Simulation summary

SrCo2Sn8 (Cccm), (110) surface, ending in 4 Sn over Sr by DFT (r2SCAN) => work function φ 4.2 eV
DyKS₂ (R-3m), self-trapped hole polaron by r2SCAN+rVV10 (remark: no self-trapped carrier was found) => polaron stabilization energy 0.00 eV
cristobalite-type BAsO₄ (I-4), point defect V_As, at the chemical potential limit most favorable to the defect by r2SCAN with HSE06 band edges (remark: further charges may be stable) => formation energy E_f of the defect with charge -3 for a Fermi level at the top of the valence band 19.97 eV, formation energy E_f of the defect with charge -4 for a Fermi level at the top of the valence band 26.13 eV, formation energy E_f of the defect with charge -5 for a Fermi level at the top of the valence band 30.86 eV
CuSrBaO₃(001) surface (C2/m), Ba termination above O, from the bulk band edges by DFT (r2SCAN) (remark: The ionisation energy lies outside the usual range, so it may be wrong) => ionization potential 1.6 eV
Ga₄LaNaS₈ (Fddd), point defect V_S, Wyckoff position 32h (0.0, 0.0, 0.58) by r2SCAN with HSE06 band edges (remark: further charges may be stable) => number of unpaired electrons (q = +2) 0.00, number of unpaired electrons (q = 0) 0.00, number of unpaired electrons (q = -1) 1, number of unpaired electrons (q = -2) 0.00
Sc₂Se₃O₉ (P6₃/m), point defect Zn_Sc, at the chemical potential limit most favorable to the defect by r2SCAN with HSE06 band edges => formation energy E_f of the defect with charge -1 for a Fermi level at the top of the valence band 3.10 eV
Al₆NaRb₂F₂₁ (C2), point defect Al_Na by hybrid DFT (HSE06) (remark: further charges may be stable; By its imaginary polar vibration the perfect crystal would distort at 0 K, and these numbers are for the undistorted form) => (2+/0) level relative to the valence band maximum 7.45 eV, (2+/0) level's depth below the conduction band minimum 2.11 eV
AcPbO₂Br (I4mm) by r2SCAN+rVV10 => computed electronic band gap 3.0 eV